Simulation summary

Task: estimate the DFT (r2SCAN) result for Mg3V2O8 (Cmce).
Answer: hole polaron mass 15 m_e